Computed values

We ran RPBE//r2SCAN+rVV10 on the reaction O-W(NtBu)2(NMe2)* + OH → O-W(NtBu)2(OH)* + NMe2 (ligand's substitution by a radical; following O-H* + W(NtBu)2(NMe2)2 → O-W(NtBu)2(NMe2)* + HNMe2; the grafted W is bonded to one O of the surface) on α-cristobalite SiO2(101) with 4.9 Q3 silanols (single Si-OH) per nm² (1.63 nm² cell) (remark: not checked against measurements; depends on whether the radical takes a hydrogen bond; the surface has already gained unpaired spins) and found that its transition-state energy relative to the adsorbed state is 0.06 eV and its overall kinetic barrier for reaction and desorption (largest cumulative climb between any state and a later one) is 0.15 eV.